## CuGaLiMg in F-43m
r²SCAN results
shear modulus G: 46 GPa
Young's modulus: 113 GPa

## ordered CdTe0.875Se0.125 in F-43m
r²SCAN results
electron-phonon coupling strength calculated with r2SCAN at a hole concentration of 0.05 per atom: 0.17
logarithmic average phonon frequency ω_log at 0.05 holes per atom in r2SCAN: 6.3 meV
superconducting critical temperature Tc at a hole doping of 0.05 per atom (anisotropic theory, r2SCAN): 0.0 K
superconducting critical temperature Tc at a hole concentration of 0.05 per atom in r2SCAN: 0.0 K

## N16W4Y7Zr (10-11) in R-3m
r²SCAN results
ionization potential: 4.36 eV

## PaSn4 in I4/m
linear response in PBEsol results
λ: 0.35

## BAsO3 in P213
r²SCAN results
D_calc: 1.98 g/cm^3
E_hull (compound itself excluded from the hull): 14 meV/atom
atomization energy per atom: 5.41 eV atom⁻¹

## LiZnTaO4 in Imma
r²SCANh results
electronic contribution to the dielectric constant: 3.92
minimum optical phonon frequency at q = 0: 36 cm⁻¹
max. Gamma-point phonon frequency (incl. LO/TO splitting): 820 cm⁻¹

## Au3HfSc2 in P2_1/m
r²SCAN, with independent particles results
extinction coefficient κ of the film at a wavelength of 193 nm: 2.04
Re(ñ) of the film at 193 nm: 2.23
thickness for OD 3 at 193 nm: 51 nm

## OsReRu in Ama2
r²SCAN results
reflectivity at 58.4 nm (TDDFT): 42.0 %
reflectivity at 30.4 nm (TDDFT): 0.86 %
TDDFT absorption depth at 58.4 nm: 3.7 nm
TDDFT absorption depth at 30.4 nm: 23.7 nm

## B4ErW in Pbam
HSE06 results
remark: 4f levels left out
calculated Eg: 0.00 eV

## TaNb2N4 in P4/mmm
r²SCAN results
reflectance difference between polarizations at 633 nm: 8 points

## Ge8Sr (01-12) in P-3m1
r²SCAN results
ionization potential: 4.44 eV

## AgAlSTe in Cc
r²SCAN+rVV10 results
K0: 59 GPa

## metaboric acid (HBO2) in Cc
r²SCAN results
D_calc: 2.64 g/cm^3
E_hull (compound itself excluded from the hull): 63 meV/atom
atomization energy per atom: 5.50 eV atom⁻¹
expt.: HBO2 (I, cubic, P-43n): density = 2.486 g/cm³

## CaIMnN in Pmmn
r²SCAN results
D_calc: 4.52 g/cm^3
E_hull (compound itself excluded from the hull): 97 meV/atom
atomization energy per atom: 3.94 eV atom⁻¹

## CaMg2P2 in P-3m1, temperature: 300
Boltzmann equation in r²SCAN results
lattice thermal conductivity (κxx + κyy + κzz)/3 at 300 K in r2SCAN: 8.4 W m-1 K-1
minimum over directions of the lattice thermal conductivity κl at 300 K from r2SCAN Boltzmann transport: 7.74 W m-1 K-1
highest-to-lowest directional ratio of lattice thermal conductivity κl at 300 K obtained by solving the BTE with r2SCAN force constants: 1.13
mean relative phonon linewidth at 300 K (BTE, r2SCAN): 1.09 %
proportion of κL due to wave-like phonon tunnelling at 300 K (Boltzmann equation, r2SCAN): 1.33 %

## wurtzite-derived zinc silicon nitride
G0W0 with spin-orbit coupling results
calculated Eg: 5.23 eV

## rubidium tantalate (RbTaO3) in Pm-3m
r²SCAN results
enthalpy of formation: -2.83 eV atom⁻¹

## LuVO4 in I41/amd, temperature: 300, grain: 50
Boltzmann equation in PET-MAD, on a structure that the potential relaxed and DFT didn't results
coherence (tunnelling) conductivity normalised to total κL at 300 K (BTE, MLIP force constants): 5.78 %
τ_4ph⁻¹/τ_tot⁻¹ for heat-carrying phonons at T = 300 K (machine-learned potential, Boltzmann equation): 6.9 %
phonon mean free path at 50% cumulative lattice thermal conductivity at 300 K (BTE, machine-learning potential): 25.4 nm
MLIP lattice thermal conductivity in the a direction at 300 K from the phonon BTE: 5.77 W m-1 K-1
b-axis lattice thermal conductivity at 300 K (machine-learned interatomic potential, phonon BTE): 5.77 W m-1 K-1
c-axis lattice thermal conductivity at 300 K from the Boltzmann transport equation with a machine-learned potential: 8.35 W m-1 K-1
expt.: thermal conductivity = 9.77 W/(m K) (zircon type, along c)

## AgAlBeSe4Zn in I-4
evGW0 results
calculated Eg: 3.17 eV

## NbPo3 in Cmcm
r²SCAN+rVV10 results
K0: 41 GPa

## K3Ni2O6Sb in P6_322
r²SCAN+U results
K0: 110 GPa

## eta-Cu3OTi3
r²SCAN results
enthalpy of formation: -0.91 eV atom⁻¹

## FeCo2Si6 in P-3m1, double counting: fixed, kelvin: 600, wavelength: 555
r²SCAN+DMFT at 600 K with a fixed double counting, paramagnetic, from the conductivity under 0.5 eV results
plasma energy ħω_p from σ1(ω) below 0.5 eV in dynamical mean-field theory: 6.09 eV

## Al3CuNi in P3m1
r²SCAN results
electrical resistivity due to phonon scattering at 300 K in the direction of highest conductivity (r²SCAN plus any spin-orbit coupling correction): 4.54 μΩ-cm